Calculations on Ga4PAs3 in Cm with PW91 yield a reciprocal of the direction-averaged inverse hole effective mass of 0.070 m0. Calculations on marcasite ruthenium diphosphide (+2% uniaxial strain along [100]) with TPSS yield a reciprocal of the direction-averaged inverse hole effective mass of 0.256 m0.